DFT results

Formula, Case, Theory, Remark, Result
amorphous HfO2 surface with an OH density of 6.7 nm⁻², "reaction O-H* + Hf(NO3)4 → O-Hf(NO3)3* + HNO3 at a full inhibitor layer of (dimethylamino)trimethylsilane (bound by SiMe3(NMe2) + H* → SiC3H9* + C2H7N; 2.5 per nm²), 10 Pa gas pressure, 1.19 nm² cell", transition-state theory on r2SCAN+rVV10, "not checked against measurements; from a constrained structure, not a true saddle; one patch of a glass that a learned potential made; with estimated vibrations", "log10(net TOF / s⁻¹) at 150 °C, without competing reactions -7.3; log10(net TOF / s⁻¹) at 250 °C, without competing reactions -6.7; log10(net TOF / s⁻¹) at 350 °C, without competing reactions -6.2"
α-cristobalite SiO2(101) slab terminated with NH2 at 4.9 groups/nm², "Mo(CO)6 adsorbed, 10 Pa gas pressure, 1.63 nm² cell", transition-state theory on ωB97M-V//r2SCAN+rVV10, "not checked against measurements; the slab has a lower form; the surface is metastable, as it has a lower form", "log10(equilibrium coverage) of the molecularly adsorbed species at 250 °C, as a fraction of sites and with reactions neglected -8.4"